Simulation summary

Task: estimate the DFT (r2SCAN) result for Ta3Pd2 (space group I4/mmm) (+1% biaxial strain in the (001) plane).
Answer: cell volume per atom 16.8 Å³ per atom

Q: What does HISS give for InSnSb2 (space group R-3m)?
A: The cell volume per atom is 27.9 Å³ per atom.

Q: What does hybrid DFT (HSE06) give for Sn5Ge2Si3 (space group R3m)?
A: The cell volume per atom is 27.9 Å³ per atom.

Task: estimate the OFR2 result for Hg$_{3}$SeTe$_{2}$ (space group P3m1, trigonal).
Answer: cell volume per atom 32.8 Å³ per atom

Task: estimate the DFT (r2SCAN) result for Sc$_{4}$PAsBiSb (space group P2/m, monoclinic).
Answer: cell volume per atom 22.7 Å³ per atom

Q: What does DFT-PBEsol give for ordered LaP$_{0.5}$Sb$_{0.5}$ (space group R$\bar{3}$m, rhombohedral)?
A: The cell volume per atom is 29.9 Å³ per atom.

Q: What does DFT-PBEsol give for Ag$_{2}$VAsO$_{6}$ (space group P$\bar{1}$, triclinic)?
A: The cell volume per atom is 13.0 Å³ per atom.

Task: estimate the PET-OMat-S (machine-learned potential) result for InCuSn (space group F$\bar{4}$3m, cubic).
Answer: cell volume per atom 22.0 Å³ per atom

Q: What does DFT-PBEsol give for GaAl$_{3}$N$_{3}$P (space group Cm, monoclinic) (+3% biaxial strain in the (010) plane)?
A: The cell volume per atom is 13.4 Å³ per atom.

Task: estimate the SevenNet-l3i5 (machine-learned potential) result for Sr3Lu2Ag2O5Se2 (space group I4/mmm).
Answer: cell volume per atom 18.5 Å³ per atom

Task: estimate the MACE-MPA-0 (machine-learned potential) result for ordered Si$_{0.5}$Sn$_{0.5}$ (space group P6$_{3}$mc, hexagonal).
Answer: cell volume per atom 27.3 Å³ per atom

Task: estimate the DFT (r2SCAN) result for Li2In2Se3Te (space group C2).
Answer: cell volume per atom 28.0 Å³ per atom